Simulation summary

r2SCAN gives Ag2GeSiS4 (Pmn21, No. 31) an electron effective mass of 0.70 m_e.